When phosphorus on the oxygen site in zincite (zinc monoxide) (overall spin moment 0 μB when the defect charge is +5, 1 μB when it is +4, metastable arrangement when it is +5) is calculated with DFT-r2SCAN (remark: it has rearranged away from the named sites; the same atoms are lower as another defect; one charge is never the lowest (negative U); an unsure charge correction; from an extrapolated curve; such barriers missed their lab check, and real ones can be far lower), the classical thermal barrier for electron capture from the 1D configuration-coordinate model, starting charge state +5 is 0.00 eV, the Marcus activation energy for electron capture by the defect in charge state +5 is 0.00 eV, the classical activation energy for hole capture at charge +4, from the CC diagram is 0.17 eV and the non-radiative hole-capture barrier by Marcus theory, starting from charge state +4 is 0.16 eV.

We ran DFT-HSE06 on a pair made of fluorine on the oxygen site and the oxygen vacancy in alpha-quartz silicon(IV) oxide (total spin moment of 0 μB in the +1 charge state and 1 μB in the 0 charge state) (remark: one vibration describes it poorly; from an extrapolated curve; such barriers missed their lab check, and real ones can be far lower) and found that its classical thermal barrier for electron capture from the 1D configuration-coordinate model, starting charge state +1 is 0.04 eV.

When a pair made of the oxygen vacancy and an interstitial hydrogen atom in monoclinic hafnium(IV) oxide in P2_1/c, No. 14 (3-fold Hf-coordinated O site, mean distance 2.08 Å, total magnetic moment 0 μB for q = +3 and 1 μB for q = +2) is calculated with HISS (remark: one charge is never the lowest (negative U); the pair isn't bound at some charges; the host also self-traps holes; such barriers missed their lab check, and real ones can be far lower), the classical activation energy for hole capture at charge +2, from the CC diagram is 1.70 eV and the non-radiative hole-capture barrier by Marcus theory, starting from charge state +2 is 1.43 eV.

When palladium on the indium site in bixbyite diindium trioxide in Ia-3, No. 206 (6-fold O-coordinated In site, mean distance 2.18 Å, total magnetic moment 0 μB for q = +1 and 1 μB for q = 0) is calculated with DD-r2SCAN (remark: the host also self-traps holes; such barriers missed their lab check, and real ones can be far lower), the classical activation energy for hole capture at charge 0, from the CC diagram is 0.41 eV and the non-radiative hole-capture barrier by Marcus theory, starting from charge state 0 is 0.34 eV.